Computed values

melt-quenched amorphous SiSe (atomic ratio Si:Se = 17:83) by r2SCAN+rVV10 (remark: a learned potential made the glass) => specific heat capacity in the harmonic approximation at 500 K 0.343 kJ/(kg K), specific heat capacity in the harmonic approximation at 600 K 0.346 kJ/(kg K)